First-principles data

| formula | symmetry | system | functional | remark | substitution energy E_sub [eV] |
|---|---|---|---|---|---|
| BiPtSe | No. 198 | antimony-on-bismuth substitution, substituted fraction x = 1/8 | r²SCAN-L | doubtful: it includes the strain energy of another functional's geometry | -0.2 |
| Al2CuAgS4 | No. 121 | cobalt-on-aluminum substitution, substituted fraction x = 1/8 | r2SCAN meta-GGA | - | 2.3 |
| Cd3ZnSe2Te2 | Pm | Cu substituting for Cd (site 2 of 3), 1 in 12 | HSE06 hybrid DFT | - | 1.9 |
| Nb4Ti2CN5 | No. 1 | phosphorus-on-nitrogen substitution (site 1 of 5), substituted fraction x = 1/15 | SevenNet-l3i5 (machine-learned potential) | - | 1.5 |
| MnAl2Si | P63/mmc | Sn substituting for Al, 1 in 16 | DFT-LDA | doubtful: it includes the strain energy of another functional's geometry | 1.1 |
| Pt2YLa | No. 38 | calcium-on-lanthanum substitution, substituted fraction x = 1/6 | GAM | - | 0.5 |
| Hf2Ge | I4/mcm | Li substituting for Ge, 1 in 8 | r2SCAN meta-GGA | - | 3.1 |
| delta′-Ti2N | No. 141 | gold-on-titanium substitution, substituted fraction x = 1/20 | PET-OMat-S (machine-learned potential) | - | 3.4 |
| AlCuAg2 | No. 99 | gallium-on-aluminum substitution, substituted fraction x = 1/8 | HSE06 hybrid DFT | - | 0.3 |
| Pd2BaP | No. 141 | gold-on-palladium substitution, substituted fraction x = 1/16 | r2SCAN meta-GGA | - | 0.1 |
| CaHfN2 | R-3m | Cd substituting for Ca, 1 in 16 | DFT (PBEsol) | - | 3.2 |
| ordered ZnS0.375Se0.375Te0.25 | No. 156 | arsenic-on-tellurium substitution (site 1 of 2), substituted fraction x = 1/6 | r2SCAN meta-GGA | - | 0.8 |
| stannite-type SnZnCu2Se4 | - | tungsten-on-copper substitution, substituted fraction x = 1/8 | DFT (PBEsol) | - | 3.0 |
| Zn4Mg2Se3Te3 | No. 8 | antimony-on-tellurium substitution (next to 4 Zn), substituted fraction x = 1/9 | r²SCAN+SOC | doubtful | 1.6 |
| L12 Ir3Nb | - | tin-on-iridium substitution, substituted fraction x = 1/24 | DFT (PBEsol) | - | 1.4 |
| Cs4O5At | No. 79 | fluorine-on-oxygen substitution (site 2 of 2), substituted fraction x = 1/15 | HSE06 hybrid DFT | doubtful: it includes the strain energy of another functional's geometry | -3.9 |
| HfZrIr6 | P4/mmm | W substituting for Zr, 1 in 4 | r2SCAN meta-GGA | - | 1.3 |
| Pt2CuAl | P4/mmm | Li substituting for Pt, 1 in 16 | HSE06 hybrid DFT | - | 0.8 |
| AlCo2Mn | No. 225 | antimony-on-manganese substitution, substituted fraction x = 1/8 | BEEF-vdW | - | 0.9 |
| Al5Ag6 | No. 8 | lead-on-aluminum substitution (next to 4 Ag and 8 Al), substituted fraction x = 1/15 | r2SCAN meta-GGA | - | 1.3 |
| AlSc2N | No. 194 | indium-on-aluminum substitution, substituted fraction x = 1/8 | PET-OMat-S (machine-learned potential) | - | -0.3 |
| cubic ReO3 | - | selenium-on-oxygen substitution, substituted fraction x = 1/24 | SOGGA | doubtful: it includes the strain energy of another functional's geometry | 4.2 |
| alpha-MoB2 | P6/mmm | Se substituting for B, 1 in 16 | PET-MAD-S 1.6 (machine-learned potential) | - | 4.6 |
| In3S4 | No. 141 | vanadium-on-indium substitution (6-fold site), substituted fraction x = 1/12 | DFT (PBEsol) | - | -1.1 |